First-principles data

According to r2SCAN, a missing C atom near the interface of SiO2 on the polar faces of 4H-SiC (in 4H-SiC, 1.3 Å from Si-face SiO2/4H-SiC(0001) interface 1, site coordinated by 4 Si) (remark: one site in one model; includes a wider rearrangement of the stack; the same calculation in HSE06 missed its lab check) has a (0/-2) charge transition level above the VBM of 4H-SiC of 2.35 eV.